Calculated properties

Compound	Symmetry	System	Functional	Remark	Result	experimental value
ScSi₂NbO₈	I-4m2	-	DFT (LDA)	-	volume 10.2 Å³/atom	-
Ba3LaO4	C2/m	-3% biaxial strain in the (001) plane	WC	-	density of states N(E) averaged over approximately EF ± 0.2 eV 0.204 states/eV per atom; E_strain 20.20 meV per atom; average of the two in-plane principal stresses (tension taken as positive) -5.805 GPa	-
Hf3SnO8	P-43m	-	PET-OMAD-S (machine-learned potential)	-	volume 10.9 Å³/atom	-
CuIn3P2Se2	P-4m2	-	MACE-MPA-0 (machine-learned potential)	-	single-crystal elastic constant C44 31.96 GPa; polycrystalline Poisson's ratio ν (Hill average) 0.325; longitudinal wave velocity of the polycrystalline aggregate 4.121 km/s; S-wave velocity of the polycrystalline material 2.100 km/s; Debye temperature (elastic) 236.3 K	-
Be₂Zn₃S₅	R3m	-	DFT (r2SCAN)	-	theoretical density 3.548 g cm⁻³; mean nearest-neighbour (NN) spacing 2.207 Å; unit-cell edge length a 3.662 Å; c 45.27 Å; mean bond length between the Be site and its 4 nearest neighbours 2.184 Å	-
chalcopyrite ZnSnAs2	I-42d	-0.5% biaxial strain in the (001) plane	DFT-PBEsol	-	E_strain 0.340 meV per atom; average of the two in-plane principal stresses (tension taken as positive) -0.445 GPa	-
RbK₂OCl	P4/mbm	-	hybrid DFT (HSE06)	-	calculated lowest direct band-gap energy E_dir 2.198 eV	-
Na₂HgBr₃Cl	Cm	-	RS-DDH	-	calculated Eg 4.12 eV	-
Cd3In2GaP3Se3	Cm	+1.6% biaxial strain in the (010) plane, other dimensions held	DFT (r2SCAN)	-	calculated lowest direct band-gap energy E_dir 0.809 eV	-
Pt₅Li	P4/mmm	-	hybrid DFT (HSE06)	without LO-TO splitting	maximum zone-center phonon frequency (no LO-TO splitting) 435 cm^-1	-
LaYBi₂O₄Se₂	Amm2	-	WC	-	calculated Eg 1.22 eV	-
ordered In₀.₃₇₅Ga₀.₆₂₅Se₀.₆₂₅S₀.₃₇₅	P3m1	-	rVV10	-	frequency of the lowest Γ-point optical mode (negative values denote imaginary frequencies) 13.18 cm^-1	-
chalcopyrite-type CuPN₂	-	ε_[110] = +2.25%, uniaxial	PET-OMat-S (machine-learned potential)	-	Tr(κL)/3 at 300 K 6.226 W m⁻¹ K⁻¹; κL perpendicular to c at 300 K 5.560 W m⁻¹ K⁻¹; c-axis lattice thermal conductivity at 300 K 7.558 W m⁻¹ K⁻¹; mean phonon thermal conductivity κph at 300 K, excluding phonon-isotope scattering 6.245 W m⁻¹ K⁻¹	-
ordered Sn₀.₈₇₅Ge₀.₁₂₅AsSe	P2	-	r2SCAN+D3(BJ)	without LO-TO splitting	maximum zone-center phonon frequency (no LO-TO splitting) 287 cm^-1	-
SrPt2ZnCd	I-4m2	-	DFT-PBEsol	-	single-crystal elastic constant C33 150.4 GPa; single-crystal elastic constant C44 26.49 GPa; unscreened plasma energy averaged over polarisation directions 5.019 eV; unscreened plasma energy in the basal plane 4.617 eV; Drude plasma frequency for light polarized along c 5.740 eV; ρ0λ averaged over transport directions 15.22 10⁻¹⁶ Ω m²	-
chalcopyrite silver gallium sulfide	I-42d	-	DD-r2SCANH	-	calculated lowest direct band-gap energy E_dir 2.627 eV	band gap 2.7 eV (300 K, thermal gap)